DFT results

Within r2SCAN on r2SCAN+rVV10 geometries, a surface Cu atom (bonded to 9 Cu, and to O of the adsorbate; 0.1 Å above the adsorbate-free surface's top heavy atom; one of 2 alike) beside intact adsorbed Si(nPr)(OMe)3 on bare Cu(111) (coverage 0.67 per nm²) is found to have an atoms-in-molecules (AIM) charge on Cu in the ground state of 0.13 e and a Bader atomic charge q(Cu) in the core-hole final state, hole charge counted of 0.63 e.